Crystal, Symmetry, Theory, Calculated electronic band gap [eV]
triclinic Gd₂Mo₄O₁₅, P1̄, hybrid DFT (HSE06), 3.81
tetragonal Sr₂MgGe₂O₇, P4̄2₁m, DFT (r2SCAN), 4.38